First-principles data

diamond cubic Si, substitutional Al dopant next to the Li interstitial (Al$_\text{Si}$–Li$_\text{i}$), charge 0, C3v symmetry, local vibrational mode: the only one, shared by the defect's Al and Li; r2SCAN meta-GGA; angle between ⟨111⟩ and the displacement of the defect Al atom 1 deg